Calculations on BeGe4O9 (Pm) with HSE06 yield a magnetization M of 0.00 μ_B/atom.
With r2SCAN, we obtain for triclinic BiNa2SbS4 (P-1, triclinic) a ΔEf of -0.81 eV atom⁻¹.
Calculations on tetragonal VBiO4 (I-42m, tetragonal) with r2SCAN yield a magnetization M of 0.00 μ_B/atom.
With r2SCAN, we obtain for the (101) tetragonal GeO2 surface (I4_1/amd, tetragonal) an ionization potential (IP) of 8.27 eV.